O vacancy near the interface of SiO₂ on Si-strained Si₀.₅Ge₀.₅(001), 2.0 Å into the amorphous SiO2 from interface 1, total charge +1, reaction: among the atoms of Si-H-Si, a step that breaks Si-H and forms Si-Si and O-H; HISS (remark: one path at one site in one model; a more direct path may be much lower; not checked against measurements); ΔE‡ (forward): 3.01 eV
SiO2 on Si0.75Ge0.25(110) strained to Si, Si dangling bond (backed by three Si, a centre of the Pb family) near the interface, 0.9 Å into the Si0.75Ge0.25 from interface 1, total charge 0, reaction: Si-H + H′2 → Si-H′ + HH′; RPBE (remark: one path at one site in one model; the same calculation in HSE06 missed its lab check); ΔE‡ (forward): 2.54 eV; reverse energy barrier: 2.49 eV; reaction energy ΔEr (EFS − EIS): 0.04 eV
an O vacancy near the interface of amorphous Hf0.5Zr0.5O2 on amorphous SiO2, 1.2 Å into the amorphous Hf0.5Zr0.5O2 from interface 1, total charge 0, reaction: the O vacancy + H2 → 2 H on its cations; HISS (remark: one path at one site in one model; may include a change elsewhere in the stack; the start differs between HSE06 and r2SCAN; not checked against measurements); ΔE‡ (forward): 0.56 eV; reaction energy ΔEr (EFS − EIS): -1.61 eV
missing O atom near the interface of a HfSiO₄ film on Si(001), 2.7 Å into the amorphous HfSiO4 from interface 1, the upper (001) face of Si against HfSiO4, total charge +1, reaction: H in the O vacancy → the vacancy + H on a nearby anion; HISS (remark: one path at one site in one model; not checked against measurements); ΔE‡ (forward): 1.91 eV
O vacancy near the SiO₂ interface on the polar faces of 4H-SiC (model 4), 5.1 Å into the amorphous SiO2 from interface 1, the Si face, (0001), of 4H-SiC against SiO2, total charge 0, reaction: Si-Si + a free H atom → Si• + H-Si, or a bridge of H; HISS (remark: one path at one site in one model; not checked against measurements); ΔE‡ (forward): 0.06 eV; reverse energy barrier: 2.53 eV; reaction energy ΔEr (EFS − EIS): -2.47 eV
unbroken Si-O bond near the interface between amorphous SiO₂ and β-Ga₂O₃(-201), 1.7 Å into the amorphous SiO2 from interface 1, total charge 0, reaction: Si-O + H2 → Si-H + H-O; hybrid DFT (HSE06) (remark: one path at one site in one model; the bonds that change differ from those named; an end point may not be fully relaxed; more than one step, with one saddle converged; the reactants have a lower arrangement; not checked against measurements); ΔE‡ (forward): 1.09 eV
near-interface Ga dangling bond backed by three N, SiO₂ on the polar faces of GaN, 0.7 Å into the GaN from interface 1, the Ga face, (0001), of GaN against SiO2, total charge 0, reaction: among the atoms of Ga-H + HF, a step that breaks Ga-O and F-H and forms Ga-F and H-H; hybrid DFT (HSE06) (remark: one path at one site in one model; a more direct path may be much lower; the H2 is bound to the site; an end point may not be fully relaxed; the top is that of the reactants' approach, before the bond breaks; the climb out of an intermediate well exceeds this barrier; more than one step, with one saddle converged; not checked against measurements); ΔE‡ (forward): 0.30 eV
interface-adjacent O vacancy for o-Hf₀.₅Zr₀.₅O₂(100) on a-Al₂O₃, 2.3 Å into the amorphous Al2O3 from interface 1, total charge +1, reaction: H in the O vacancy → the vacancy + H on a nearby anion; hybrid DFT (HSE06) (remark: one path at one site in one model; not checked against measurements); ΔE‡ (forward): 3.37 eV
oxygen vacancy near the interface of (0001)-oriented GaN with Al₂O₃, 2.7 Å into the amorphous Al2O3 from interface 1, the Ga face, (0001), of GaN against Al2O3, total charge +2, reaction: H in the O vacancy + H on a nearby anion → the vacancy + H2; DFT (r2SCAN) (remark: one path at one site in one model; not checked against measurements); ΔE‡ (forward): 0.16 eV; reverse energy barrier: 0.61 eV; reaction energy ΔEr (EFS − EIS): -0.45 eV
SiO2 on Si(001) (model 2), Si dangling bond (backed by three Si, a centre of the Pb family) near the interface, 1.1 Å into the Si from interface 1, total charge 0, reaction: Si-H → bare Si + H in a nearby bond; HISS (remark: one path at one site in one model; the same calculation in HSE06 missed its lab check); ΔE‡ (forward): 2.94 eV; reverse energy barrier: 0.79 eV; reaction energy ΔEr (EFS − EIS): 2.14 eV
V_O near the Al₂O₃/InAs(001) interface (In-terminated InAs), 0.4 Å into the amorphous Al2O3 from interface 1, the upper cation-terminated (001) face of InAs against Al2O3, total charge 0, reaction: the O vacancy + H2 → 2 H on its cations; HISS (remark: one path at one site in one model; the H2 is bound to the site; an end point may not be fully relaxed; may include a change elsewhere in the stack; the reactants have a lower arrangement; not checked against measurements); ΔE‡ (forward): 0.19 eV; reaction energy ΔEr (EFS − EIS): -0.95 eV
Ga DB (As_2O back-bonded) near Al₂O₃/In₀.₅Ga₀.₅As(001) with cation termination, 0.5 Å into the In0.5Ga0.5As from interface 1, the upper cation-terminated (001) face of In0.5Ga0.5As against Al2O3, total charge 0, reaction: Ga-H + HF → Ga-F + H2; HISS (remark: one path at one site in one model; not checked against measurements); ΔE‡ (forward): 0.47 eV; reverse energy barrier: 0.99 eV; reaction energy ΔEr (EFS − EIS): -0.52 eV
Si_2O≡Si dangling bond near the Si(001)/Al₂O₃ interface, 0.6 Å into the Si from interface 2, the lower (001) face of Si against Al2O3, total charge 0, reaction: Si• + HF → Si-F + H; RPBE (remark: one path at one site in one model; the released atom ends up bonded, not free; an end point may not be fully relaxed; more than one step, with one saddle converged; the path dips below its start; not checked against measurements); ΔE‡ (forward): 0.96 eV
a Ge dangling bond (backed by two Ge and one O) near the interface of HfO2 on Ge(001), 0.4 Å into the Ge from interface 2, the lower (001) face of Ge against HfO2, total charge 0, reaction: Ge-H + H′2 → Ge-H′ + HH′; DFT (r2SCAN) (remark: one path at one site in one model; an end point may not be fully relaxed; more than one step, with one saddle converged; the path dips below its start; not checked against measurements); ΔE‡ (forward): 0.63 eV
oxygen vacancy near the interface between amorphous Al₂O₃ and ZnO(11-20), 1.7 Å into the amorphous Al2O3 from interface 1, total charge +2, reaction: H in the O vacancy + H on a nearby anion → the vacancy + H2; DFT (r2SCAN) (remark: one path at one site in one model; not checked against measurements); ΔE‡ (forward): 0.32 eV; reverse energy barrier: 0.45 eV; reaction energy ΔEr (EFS − EIS): -0.13 eV
near-interfacial V_O center in the Al₂O₃ (amorphous)/β-Ga₂O₃(-201) stack, 3.3 Å into the β-Ga2O3 from interface 1, total charge +2, reaction: H in the O vacancy + H on a nearby anion → the vacancy + H2; HISS (remark: one path at one site in one model; not checked against measurements); ΔE‡ (forward): 1.73 eV; reverse energy barrier: 0.99 eV; reaction energy ΔEr (EFS − EIS): 0.74 eV
normal Hf-O bond near the amorphous HfO₂/amorphous SiO₂ interface (model 2), 0.9 Å into the amorphous HfO2 from interface 1, total charge 0, reaction: among the atoms of Hf-O + H2, a step that breaks Hf-O and H-H and forms Hf-O, Hf-H, Hf-O and O-H; r²SCAN+rVV10 (remark: one path at one site in one model; a more direct path may be much lower; may include a change elsewhere in the stack; not checked against measurements); ΔE‡ (forward): 0.60 eV